crystal; space group; system; functional; remark; result
GaIn2Mg3Ca3; -; (10-10) film, thickness ≈ 14 Å, indices referred to the ordered cell; HISS; -; calculated band gap 0.00 eV
Fe6InGaB; P-6; -; DFT-PBEsol; -; "transverse speed of sound in a polycrystal 2.660 km/s; elastic Debye temperature 388.9 K"
triclinic Ga2InAs3; P1, #1; neutral vacant arsenic site (site 3 of 4), 36 atoms/cell; hybrid DFT (HSE06); -; "calculated widest gap near the Fermi level 0.674 eV; calculated gap between filled and empty levels 0.000 eV"
tetragonal ZnScMg2; I4/mmm, #139; lanthanum substituting for scandium, 1/10 substitution; PET-OMAD-S (machine-learned potential); -; substitution energy 0.54 eV
trigonal Zn4Hg2SeTe5; P3m1, #156; neutral vacant tellurium site (site 2 of 5), 48 atoms/cell; hybrid DFT (HSE06); -; "mean outward shift of the defect site's first shell of neighbours -0.357 Å; largest shift of a host atom 0.708 Å"
tetragonal Ga2CuTe4; I-42m, #121; -; PET-OMAD-S (machine-learned potential); -; "elastic constant C44 23.40 GPa; Poisson's ratio (Hill average) 0.312; longitudinal speed of sound in a polycrystal 3.040 km/s; transverse speed of sound in a polycrystal 1.588 km/s; elastic Debye temperature 174.0 K"
tetragonal Ni2Zr2Sc; P4/mbm, #127; (1 0 0) face, 10.9 Å thick layer; hybrid DFT (HSE06); -; calculated band gap 0.00 eV
monoclinic Ni3Pt; C2/m, #12; (0 1 0) face, 3.9 Å thick layer; hybrid DFT (HSE06); doubtful: it includes the strain energy of another functional's geometry; surface energy 1.88 J/m2